formula & space group & theory & remark & result & experimental value \\
\hline
phosphorus(010) covered by YMg(110) & - & r2SCAN+rVV10 with HSE06 band edges & this method failed a lab check: a barrier's change between two metals on one substrate & barrier height Φ$_{Bn}$ 0.24 eV; barrier height Φ$_{Bp}$ 0.15 eV & - \\
film of chromium(100) on barium chloride (100) & - & r2SCAN+rVV10 & - & closest atomic contact across the interface 2.46 Å; interface dipole barrier 0.38 eV & - \\
boron nitride (BN) & F$\bar{4}$3m & dielectric-dependent hybrid r2SCAN & - & calculated E$_{g}$ 6.68 eV & band gap 6.4 eV (zincblende, 300 K, indirect) \\
In$_{0.5625}$Ga$_{0.4375}$As$_{0.75}$P$_{0.25}$/In$_{0.3125}$Ga$_{0.6875}$As heterojunction on a (001) GaP$_{0.4375}$Sb$_{0.5625}$ substrate & - & HSE06+SOC & - & conduction band step from In$_{0.5625}$Ga$_{0.4375}$As$_{0.75}$P$_{0.25}$ to In$_{0.3125}$Ga$_{0.6875}$As -0.067 eV; valence band step from In$_{0.3125}$Ga$_{0.6875}$As to In$_{0.5625}$Ga$_{0.4375}$As$_{0.75}$P$_{0.25}$ -0.085 eV; calculated band gap E$_{g}$ of In$_{0.5625}$Ga$_{0.4375}$As$_{0.75}$P$_{0.25}$ 0.889 eV; calculated band gap E$_{g}$ of In$_{0.3125}$Ga$_{0.6875}$As 0.736 eV & - \\
NbO on β-Ga2O3(001) & - & r2SCAN meta-GGA & - & areal energy density of the interface -2.25 J/m^2 & - \\
P42/mnm IrO2(110) on Fd-3m ZnRh2O4(100) & - & r2SCAN+rVV10 & this method failed a lab check: work of separation & work of interfacial separation 2.77 J/m^2 & - \\
strontium(001)/molybdenum disilicide (001) interface & - & r2SCAN+rVV10 & - & vertical distance across the interface 2.17 Å & - \\
Nb3Pd on amorphous HfSiO4 & - & r2SCAN meta-GGA & a learned potential made the glass; this method failed a lab check: effective work function on HfO₂ & effective workfunction Φ$_{eff}$ 4.262 eV & - \\
germanium(110) on a gallium phosphide (110) substrate & - & r2SCAN+rVV10 with HSE06 band edges & - & valence band step from GaP to Ge 1.23 eV; conduction band step from GaP to Ge -0.31 eV & the interface of Ge with GaP: valence band offset 0.8 eV (Ge's edge is the higher, (110) face, amorphous Ge on GaP(110), photoemission), conduction band offset 0.77 eV (GaP's edge is the higher, (110) face, amorphous Ge on GaP(110), photoemission) \\
trigonal germanium dioxide (10$\bar{1}$1) covered by Nb$_{3}$Pt(110) & - & r2SCAN+rVV10 with HSE06 band edges & this method failed a lab check: a barrier's change between two metals on one substrate & barrier height Φ$_{Bn}$ 0.27 eV; barrier height Φ$_{Bp}$ 5.16 eV & - \\
rhombohedral indium monoselenide (0001) covered by Cu$_{3}$Al(100) & - & r2SCAN+rVV10 with HSE06 band edges & this method failed a lab check: a barrier's change between two metals on one substrate & barrier height Φ$_{Bn}$ -0.13 eV; barrier height Φ$_{Bp}$ 1.26 eV & - \\
BaTiO3/Ca0.5Pb0.5Hf0.5Ti0.5O3 on GdScO3(001) & - & a dielectric-dependent hybrid+SOC & - & valence band step from Ca$_{0.5}$Pb$_{0.5}$Hf$_{0.5}$Ti$_{0.5}$O$_{3}$ to BaTiO$_{3}$ -0.979 eV; calculated band gap E$_{g}$ of BaTiO$_{3}$ 3.199 eV; calculated band gap E$_{g}$ of Ca$_{0.5}$Pb$_{0.5}$Hf$_{0.5}$Ti$_{0.5}$O$_{3}$ 3.174 eV & - \\
film of yttrium scandate (001) on tantalum(110) & - & r2SCAN+rVV10 & an idealized interface; this method failed its lab check & high-frequency (clamped-ion) inverse interface capacitance -1.0 m²/F; excess equivalent oxide thickness Δt$_{eq}$ at fixed ionic positions -0.3 Å & - \\
film of SrSn$_{2}$As$_{2}$(0001) on Y$_{3}$Ge$_{4}$(001) & - & r2SCAN+rVV10 & - & work of interfacial separation 0.79 J/m^2; closest atomic contact across the interface 2.87 Å; work function difference (SrSn$_{2}$As$_{2}$ minus Y$_{3}$Ge$_{4}$) 0.68 eV & - \\
interface between a-Tm$_{0.7}$Sr$_{0.3}$O$_{1.35}$ and gallium nitride & - & r2SCAN meta-GGA & a learned potential made the glass & density of the dielectric 7.298 g/cm3; electronic contribution to the insulator's dielectric constant 3.505 & - \\
film of cadmium(0001) on In$_{4}$Sn$_{3}$O$_{12}$(001) & - & r2SCAN+rVV10 & this method failed a lab check: work of separation & work of interfacial separation 1.14 J/m^2 & - \\